| Formula | System | Method | ΔZPE‡ relative to the adsorbed pre-reaction complex [eV] | ZPE correction to the TS energy (relative to separated reactants) [eV] | Vibrational zero-point contribution to the adsorption energy ΔE_ads in the pre-reaction complex [eV] |
|---|---|---|---|---|---|
| bare α-quartz SiO2(0001), closed by siloxane bridges | reaction Ta(NMe2)5 → Ta(NMe2)4* + NMe2* (dissociative adsorption), 1.44 nm² cell | r2SCAN+rVV10 | 0.01 | 0.00 | -0.01 |